Calculated properties

Calculations on a surface N atom (bonded to H and Si, and to Ti of the adsorbate; accepting an H bond from N; 0.1 Å above the adsorbate-free surface's top heavy atom) beside intact adsorbed TiI4 on β-Si3N4(0001) with 6.0 NH2 and 6.0 NH per nm² (coverage 0.67 per nm²) with r2SCAN+rVV10 (remark: a bond of the surface opens) yield a bonded N–H distance of 1.03 Å, a bonded N–Si distance of 1.75 Å, an interatomic distance of the N-Ti bond (substrate to adsorbate) of 1.92 Å and a H···acceptor distance of the hydrogen bond accepted from N of 1.92 Å. Calculations on an N atom (bonded to H and 2 Si; donating an H bond to O) of intact adsorbed SiMe3(NHSiMe3) on (2×2) phase of fcc-site O on Ir(111) at 1/4 ML coverage (surface concentration Γ = 0.98 nm⁻²) with r2SCAN+rVV10 yield a bonded N–H distance of 1.02 Å, a N-Si bond length (min) of 1.72 Å, a N-Si bond length (max) of 1.74 Å, a H-bond distance between its own H and the accepting O atom of 2.08 Å and a z − z(top heavy atom of the adsorbate-free surface) of 2.7 Å. With r2SCAN+rVV10, we obtain for an N atom (in C8H20MoN3; bonded to 2 H and Mo; accepting an H bond from O) of the adsorbed product of the step O-Mo(NtBu)2(NMe2)* + NH3 → O-Mo(NtBu)2(NH2)* + HNMe2 (earlier: Mo(NtBu)2(NMe2)2 binds at O-H and loses NMe2 as HNMe2) on α-cristobalite SiO2 (101) with silanol number αOH = 4.9 nm⁻² (single silanols) (surface concentration Γ = 0.61 nm⁻²) (remark: the product may have lower forms) a bonded N–H distance of 1.01 Å, a bonded N–Mo distance of 2.01 Å, a H···acceptor distance of the hydrogen bond accepted from O of 1.77 Å and a z − z(top heavy atom of the adsorbate-free surface) of 1.6 Å. With r2SCAN+rVV10, we obtain for an N atom (bonded to H, C and Si, and to Si of the surface) of intact adsorbed SiH2(NHtBu)2 on adsorbate-free (111) surface of CoSi2 with Si/Co/Si as its top three atomic layers (surface concentration Γ = 0.91 nm⁻²) (remark: at best metastable, as a reacted form is lower) a bonded N–H distance of 1.03 Å, a bonded N–C distance of 1.55 Å, a bonded N–Si distance of 1.83 Å, a distance from adsorbate N to the bonded surface Si atom of 2.11 Å and a z − z(top heavy atom of the adsorbate-free surface) of 2.3 Å. With r2SCAN+rVV10, we obtain for a surface N atom (bonded to 2 H and 2 Hf; level with the surface's top heavy atom; one of 4 alike) of aminated m-HfO2(001) (3.8 μ-NH2 nm⁻², 3.8 μ-OH nm⁻²) (remark: the surface is metastable, as it has a lower form) a bonded N–H distance of 1.01 Å, a N-Hf bond length (min) of 2.20 Å and a N-Hf bond length (max) of 2.30 Å. Calculations on a H_i-N_S pair in 2H-molybdenum disulphide (2H stacking, experimental cell dimensions, defect charge 0, trigonal C3v configuration) with RPBE yield a N-H bond distance at the defect site of 1.022 Å. With r2SCAN+rVV10, we obtain for a surface N atom (bonded to 2 H and Al; accepting 3 H bonds from N, donating 2 H bonds to N; level with the surface's top heavy atom; one of 9 alike) of AlN(0001) surface with 3/4 of the topmost Al atoms terminated by NH2 and the remaining 1/4 by NH3 (remark: the slab has an unscreened polarization field) a bonded N–H distance of 1.01 Å, a bonded N–Al distance of 1.85 Å, a length of the shortest hydrogen bond accepted from N (H to acceptor) of 1.99 Å and a shortest donated H···N hydrogen-bond length of 2.28 Å. Calculations on an N atom (bonded to H and 2 C, and to Zn of the surface; donating an H bond to O) of intact adsorbed HNMe2 on clean amorphous InGaZnO4 surface (surface concentration Γ = 0.86 nm⁻²) with r2SCAN+rVV10 (remark: one small patch, and a learned potential made the glass) yield a bonded N–H distance of 1.03 Å, a N-C bond length (min) of 1.47 Å, a N-C bond length (max) of 1.48 Å, a distance from adsorbate N to the bonded surface Zn atom of 2.04 Å, a H-bond distance between its own H and the accepting O atom of 2.04 Å and a z − z(top heavy atom of the adsorbate-free surface) of 0.4 Å. Calculations on an N atom (bonded to H and 2 C) of intact adsorbed imidazole on bare Cu(111) (coverage 1.14 per nm²) with r2SCAN+rVV10 yield a bonded N–H distance of 1.01 Å, a N-C bond length (min) of 1.35 Å, a N-C bond length (max) of 1.38 Å and a z − z(top heavy atom of the adsorbate-free surface) of 4.2 Å.